DFT-r2SCAN run on monoclinic hafnium dioxide [P2_1/c, no. 14], Sr-for-Hf substitution (Sr_Hf) (remark: this charge state isn't settled) finished: distance between Sr and its nearest neighbor O in the +2 charge state = 2.30 Å, Sr off-site displacement, q = +2 = 0.77 Å
DFT-r2SCAN run on magnesium aluminum oxide spinel [Fd-3m, no. 227], Sr-for-Al substitution (Sr_Al) finished: distance between Sr and its nearest neighbor O in the 0 charge state = 2.25 Å, Sr off-site displacement, q = 0 = 0.07 Å